Computed values

compound  system  theory  remark  formation energy (charge 0) [eV]
one added water molecule (whole or as two hydroxyls) in amorphous InGaZnO4 (cooled at 270 K/ps)  at a site beside a void where it rests at charge 0 as two hydroxyls, with O bonded to Ga at 1.85 Å, In at 2.09 Å, and O bonded to Zn at 1.96 Å, Zn at 2.01 Å, Zn at 2.15 Å, Fermi level at the conduction band minimum, against water vapour  HISS  a learned potential made the glass; not checked against measurements, and a related check on crystals missed; without dispersion; one site in one model  -2.09